DFT results

formula	symmetry	method	result
CuScS2	R3m	r²SCAN + spin-orbit coupling	spin-orbit-induced spin splitting in the valence band 1 meV; spin splitting of the conduction band 0.00 meV
MnPt2Zn8	Immm	r2SCAN	shear modulus G 32.4 GPa; elastic modulus 89.1 GPa; transverse contraction ratio 0.37; density 10.1 g/cc; B 116 GPa; A^U 6.7
RuRhPt2	P4mm	r2SCAN	average volume of ruthenium atoms by Bader partitioning 13.0 Å^3; average volume of rhodium atoms by Bader partitioning 13.5 Å^3; average volume of platinum atoms by Bader partitioning 15.6 Å^3
cubic Rb4Mg3SnCl12	Im-3m	r²SCAN+rVV10	calculated band gap 4.12 eV
MgGa2S4	I-4	r²SCAN shifted to the HSE06 gap	long-wavelength refractive index 2.21; optical dielectric constant 4.90; index of refraction n for 589 nm light 2.30; Δn(λ → ∞) 0.009; birefringence Δn at 589 nm 0.014; Abbe no. 20
Ba3EuI8	I4/mmm	r²SCAN+rVV10	average volume of barium atoms by Bader partitioning 29.1 Å^3; average volume of europium atoms by Bader partitioning 23.6 Å^3; average volume of iodine atoms by Bader partitioning 51.1 Å^3
tetragonal ScTaPd6	P4/mmm	r2SCAN	scandium 3d density of states at the Fermi energy per eV per scandium atom 0.050; tantalum 5d density of states at the Fermi energy per eV per tantalum atom 1.06; palladium 4d density of states at the Fermi energy per eV per palladium atom 0.073
YTi2O5	Pmmn	r²SCAN+U	yttrium 4d density of states at the Fermi energy per eV per yttrium atom 0.019; titanium 3d density of states at the Fermi energy per eV per titanium atom 0.91; oxygen 2p density of states at the Fermi energy per eV per oxygen atom 0.046
monoclinic KTlSiTe2S	C2/m	r²SCAN+rVV10	energy spacing of the two uppermost valence bands 0.04 eV
monoclinic Ag5Zn5Ga2	C2/m	r2SCAN	reflectance at a wavelength of 450 nm 76 %; reflectance at a wavelength of 550 nm 79 %; reflectance at a wavelength of 633 nm 80 %; reflectance at a wavelength of 650 nm 80 %
monoclinic YCuSe2	C2/m	r2SCAN	bulk modulus K 56 GPa
monoclinic Ti2Ta3Nb2	C2/m	r2SCAN	mean net atomic charge of Ti from Bader analysis 0.98 e; mean net atomic charge of Ta from Bader analysis -0.56 e; mean net atomic charge of Nb from Bader analysis -0.15 e